First-principles data

formula & symmetry & system & method & remark & result & observed \\
\hline
TiS$_{3}$ monolayer/ZrSiTe interface & - & - & r2SCAN+rVV10 & - & W$_{ad}$ (unrelaxed) 0.293 J/m²; height of the monolayer above the substrate surface 3.49 angstrom; contact work function 4.895 eV; E$_{vac}$(with sheet) − E$_{vac}$(without sheet) 0.192 eV & - \\
largely disordered LaRu deposited on amorphous HfO$_{2}$, interfacial oxygen 4.5 nm⁻² & - & - & DFT-r2SCAN & a learned potential made the glass; this method failed its lab check & EWF 3.424 eV & - \\
BaF$_{2}$(111) on a HfN(100) substrate & - & - & r2SCAN+rVV10 & an idealized interface; this method failed its lab check & inverse interface capacitance (electronic response only) -6.4 m²/F; added EOT (electronic response only) -2.2 angstrom & - \\
hexagonal CdSe(11-20) on a tetragonal ZrO$_{2}$(001) substrate & - & - & r2SCAN+rVV10 & - & W$_{sep}$ 0.48 J/m²; shortest nearest-neighbour distance across the interface 2.31 angstrom; interface dipole potential -0.39 eV & - \\
Fe(111)/TlInTe$_{2}$(110) Schottky contact & - & - & r2SCAN+rVV10 with HSE06 band edges & this method failed a lab check: a barrier's change between two metals on one substrate & electron barrier height 0.25 eV; hole barrier height 0.66 eV & - \\
crystalline IrNb deposited on amorphous Al$_{2}$O$_{3}$, interfacial oxygen 7 nm⁻² & - & - & DFT-r2SCAN & a learned potential made the glass & separated-electrode WF 4.892 eV; W$_{sep}$ (unrelaxed) 2.574 J/m² & - \\
FePt(101) on a SiC$_{2}$N$_{4}$(111) substrate & - & - & r2SCAN+rVV10 & - & shortest nearest-neighbour distance across the interface 2.00 angstrom & - \\
LaScO$_{3}$/SrTi$_{0.5}$Zr$_{0.5}$O$_{3}$ heterostructure, (001) orientation, at the in-plane lattice constant of LaScO$_{3}$ & - & - & a dielectric-dependent hybrid with spin–orbit coupling & this method failed a lab check: barrier for electrons & conduction-band edge of the second layer above that of the first layer -1.750 eV & - \\
Nb(110) coating on HfO$_{2}$(111) (baddeleyite structure) & - & - & r2SCAN+rVV10 with HSE06 band edges & - & electron barrier height 1.47 eV & - \\
titanium oxide TiO$_{2}$ & I4$_{1}$/amd, tetragonal & - & DFT-r2SCAN & a coarse k-mesh leaves it low & clamped-ion permittivity 6.0 & TiO2 (rutile, P42/mnm): electronic permittivity = 7 \\
K(100)/RuP$_{2}$(101) Schottky contact & - & - & r2SCAN+rVV10 with HSE06 band edges & this method failed a lab check: a barrier's change between two metals on one substrate & electron barrier height 0.70 eV; hole barrier height 0.34 eV & - \\
InSe on MoS2 & - & - & HSE06 with r2SCAN's spin-orbit shift & - & theoretical band gap E$_{g}$ of the bottom layer 2.074 eV; theoretical band gap E$_{g}$ of the top layer 2.388 eV & - \\
interfacial aluminum impurity on silicon lattice sites, CoSi$_{2}$(001) on Si(001), with half a monolayer of cobalt & - & 2D concentration of 1.69×10¹⁴ atoms per cm² & DFT-HSE06 & an idealized interface; the same calculation in r2SCAN failed its lab check & electron Schottky barrier height shift, doped minus undoped 0.03 eV & - \\
cubic ZrO$_{2}$(111) on a SnS$_{2}$ monolayer substrate & - & - & r2SCAN+rVV10 & it rests on a soft mode; an idealized interface; this method failed its lab check & reciprocal of the relaxed-ion interface capacitance per unit area 4.6 m²/F; added EOT (electronic + ionic response) 1.6 angstrom & - \\
Sb in place of Si at the interface of IrSi(001) on Si(111) & - & 1.3×10¹⁴ per cm² & DFT-HSE06 & an idealized interface; the same calculation in r2SCAN failed its lab check & electron Schottky barrier height shift, doped minus undoped -0.57 eV & - \\
Mg$_{2}$Sn(111)/Y$_{2}$SiO$_{5}$(11-1) heterojunction & - & - & r2SCAN+rVV10 with HSE06 band edges & - & valence-band edge of the film above that of the substrate 5.21 eV; conduction-band edge of the film above that of the substrate -1.30 eV & - \\